Cu$_{7}$Sn [Fm$\bar{3}$m]
functional: MACE-MPA-0 (machine-learned potential)
isotropic aggregate V$_{P}$: 4.489 km s⁻¹
shear sound speed (polycrystalline): 2.169 km s⁻¹
Debye temperature Θ$_{D}$ from the average sound velocity: 306.8 K

Co$_{2}$NiTa [P4/mmm]
functional: GGA-PBEsol
isotropic aggregate V$_{P}$: 5.937 km s⁻¹
shear sound speed (polycrystalline): 3.319 km s⁻¹
Debye temperature Θ$_{D}$ from the average sound velocity: 484.8 K

Co$_{6}$HfSn$_{3}$Zr$_{2}$ [Immm]
functional: GGA-PBEsol
isotropic aggregate V$_{P}$: 5.362 km s⁻¹
shear sound speed (polycrystalline): 2.893 km s⁻¹
Debye temperature Θ$_{D}$ from the average sound velocity: 391.2 K

Au$_{2}$GePdSr [Imm2]
functional: GGA-PBEsol
isotropic aggregate V$_{P}$: 3.408 km s⁻¹
shear sound speed (polycrystalline): 1.511 km s⁻¹
Debye temperature Θ$_{D}$ from the average sound velocity: 185.9 K

Hf6W3PdAu2 [Cmmm]
functional: GGA-PBEsol
isotropic aggregate V$_{P}$: 3.955 km s⁻¹
shear sound speed (polycrystalline): 1.939 km s⁻¹
Debye temperature Θ$_{D}$ from the average sound velocity: 246.5 K

IrIn2 [Fm-3m]
functional: PET-OMAD-S (machine-learned potential)
isotropic aggregate V$_{P}$: 3.716 km s⁻¹
shear sound speed (polycrystalline): 1.672 km s⁻¹
Debye temperature Θ$_{D}$ from the average sound velocity: 202.8 K

LaY3Ni4 [Cm]
functional: GGA-PBEsol
isotropic aggregate V$_{P}$: 4.064 km s⁻¹
shear sound speed (polycrystalline): 1.915 km s⁻¹
Debye temperature Θ$_{D}$ from the average sound velocity: 237.0 K

Cu$_{4}$HfPd [F$\bar{4}$3m]
functional: MACE-MPA-0 (machine-learned potential)
isotropic aggregate V$_{P}$: 4.741 km s⁻¹
shear sound speed (polycrystalline): 2.462 km s⁻¹
Debye temperature Θ$_{D}$ from the average sound velocity: 343.1 K

Ba$_{2}$Cd$_{3}$Ge$_{4}$Mg [C222]
functional: r²SCAN
isotropic aggregate V$_{P}$: 3.885 km s⁻¹
shear sound speed (polycrystalline): 2.257 km s⁻¹
Debye temperature Θ$_{D}$ from the average sound velocity: 255.3 K

AlAs$_{4}$Ga$_{3}$In$_{2}$Sb$_{2}$ [Cm]
functional: MACE-MPA-0 (machine-learned potential)
isotropic aggregate V$_{P}$: 3.983 km s⁻¹
shear sound speed (polycrystalline): 2.133 km s⁻¹
Debye temperature Θ$_{D}$ from the average sound velocity: 234.1 K

Ca2Cu2SbAs [Imma]
functional: GGA-PBEsol
isotropic aggregate V$_{P}$: 4.541 km s⁻¹
shear sound speed (polycrystalline): 2.612 km s⁻¹
Debye temperature Θ$_{D}$ from the average sound velocity: 315.3 K

Nb2VIr [Ama2]
functional: GGA-PBEsol
isotropic aggregate V$_{P}$: 5.837 km s⁻¹
shear sound speed (polycrystalline): 3.108 km s⁻¹
Debye temperature Θ$_{D}$ from the average sound velocity: 413.7 K

BiBrCl$_{5}$InRb$_{2}$ [P1]
functional: GGA-PBEsol
isotropic aggregate V$_{P}$: 2.505 km s⁻¹
shear sound speed (polycrystalline): 1.168 km s⁻¹
Debye temperature Θ$_{D}$ from the average sound velocity: 119.8 K

Ca2In2I5Cl [Amm2]
functional: GGA-PBEsol
isotropic aggregate V$_{P}$: 2.676 km s⁻¹
shear sound speed (polycrystalline): 1.446 km s⁻¹
Debye temperature Θ$_{D}$ from the average sound velocity: 145.9 K

Ca$_{3}$Lu$_{2}$Rh$_{6}$Y [Cmmm]
functional: GGA-PBEsol
isotropic aggregate V$_{P}$: 4.203 km s⁻¹
shear sound speed (polycrystalline): 2.218 km s⁻¹
Debye temperature Θ$_{D}$ from the average sound velocity: 277.5 K

CaCuIr [Imma]
functional: GGA-PBEsol
isotropic aggregate V$_{P}$: 4.467 km s⁻¹
shear sound speed (polycrystalline): 2.291 km s⁻¹
Debye temperature Θ$_{D}$ from the average sound velocity: 298.9 K

C$_{2}$NbTaW$_{2}$ [Pm]
functional: GGA-PBEsol
isotropic aggregate V$_{P}$: 6.000 km s⁻¹
shear sound speed (polycrystalline): 3.413 km s⁻¹
Debye temperature Θ$_{D}$ from the average sound velocity: 480.9 K

Al$_{3}$CuNi$_{2}$ [Imma]
functional: r²SCAN
isotropic aggregate V$_{P}$: 6.770 km s⁻¹
shear sound speed (polycrystalline): 3.818 km s⁻¹
Debye temperature Θ$_{D}$ from the average sound velocity: 523.5 K

MgPdPt$_{6}$ [Fm$\bar{3}$m]
functional: EAM (force field)
isotropic aggregate V$_{P}$: 4.344 km s⁻¹
shear sound speed (polycrystalline): 1.840 km s⁻¹
Debye temperature Θ$_{D}$ from the average sound velocity: 249.8 K

Fe$_{3}$Se$_{4}$ [Fd$\bar{3}$m]
functional: r²SCAN
remark: not the ground state; doubtful
isotropic aggregate V$_{P}$: 4.186 km s⁻¹
shear sound speed (polycrystalline): 1.971 km s⁻¹
Debye temperature Θ$_{D}$ from the average sound velocity: 242.3 K

Ba$_{2}$Ga$_{3}$Sn [Pmm2]
functional: GGA-PBEsol
isotropic aggregate V$_{P}$: 3.839 km s⁻¹
shear sound speed (polycrystalline): 2.361 km s⁻¹
Debye temperature Θ$_{D}$ from the average sound velocity: 251.8 K

Pt$_{4}$Ta$_{3}$V [I4/mmm]
functional: HSE
isotropic aggregate V$_{P}$: 5.040 km s⁻¹
shear sound speed (polycrystalline): 2.834 km s⁻¹
Debye temperature Θ$_{D}$ from the average sound velocity: 376.4 K

Au$_{2}$CuIr$_{6}$Ta$_{3}$ [Immm]
functional: GGA-PBEsol
isotropic aggregate V$_{P}$: 4.868 km s⁻¹
shear sound speed (polycrystalline): 2.572 km s⁻¹
Debye temperature Θ$_{D}$ from the average sound velocity: 346.9 K

Y2Cu2TeS3 [Cm]
functional: GGA-PBEsol
isotropic aggregate V$_{P}$: 4.814 km s⁻¹
shear sound speed (polycrystalline): 2.570 km s⁻¹
Debye temperature Θ$_{D}$ from the average sound velocity: 309.4 K

Pt7Al [Fm-3m]
functional: PET-MAD-S 1.6 (machine-learned potential)
isotropic aggregate V$_{P}$: 4.036 km s⁻¹
shear sound speed (polycrystalline): 1.848 km s⁻¹
Debye temperature Θ$_{D}$ from the average sound velocity: 250.9 K

Al$_{4}$IrPt [C2/m]
functional: GGA-PBEsol
isotropic aggregate V$_{P}$: 5.449 km s⁻¹
shear sound speed (polycrystalline): 2.934 km s⁻¹
Debye temperature Θ$_{D}$ from the average sound velocity: 402.0 K

HgIn$_{2}$Se$_{2}$Te$_{2}$ [P2]
functional: HSE12
isotropic aggregate V$_{P}$: 2.933 km s⁻¹
shear sound speed (polycrystalline): 1.631 km s⁻¹
Debye temperature Θ$_{D}$ from the average sound velocity: 169.1 K

NPtTi$_{3}$ [Pm$\bar{3}$m]
functional: MACE-MPA-0 (machine-learned potential)
isotropic aggregate V$_{P}$: 5.803 km s⁻¹
shear sound speed (polycrystalline): 2.908 km s⁻¹
Debye temperature Θ$_{D}$ from the average sound velocity: 405.6 K

AgAs$_{4}$Ba$_{3}$Li$_{3}$Sr [Cm]
functional: GGA-PBEsol
isotropic aggregate V$_{P}$: 4.084 km s⁻¹
shear sound speed (polycrystalline): 2.470 km s⁻¹
Debye temperature Θ$_{D}$ from the average sound velocity: 275.7 K

MoTa$_{10}$V [I4/mmm]
functional: GGA-PBEsol
isotropic aggregate V$_{P}$: 4.364 km s⁻¹
shear sound speed (polycrystalline): 2.083 km s⁻¹
Debye temperature Θ$_{D}$ from the average sound velocity: 270.8 K

Heusler Ru$_{2}$SnZr
functional: PET-OMAD-S (machine-learned potential)
isotropic aggregate V$_{P}$: 5.751 km s⁻¹
shear sound speed (polycrystalline): 3.274 km s⁻¹
Debye temperature Θ$_{D}$ from the average sound velocity: 427.2 K

Al$_{2}$BRh$_{6}$ [Fm$\bar{3}$m]
functional: PET-MAD-S 1.6 (machine-learned potential)
isotropic aggregate V$_{P}$: 6.136 km s⁻¹
shear sound speed (polycrystalline): 3.215 km s⁻¹
Debye temperature Θ$_{D}$ from the average sound velocity: 453.9 K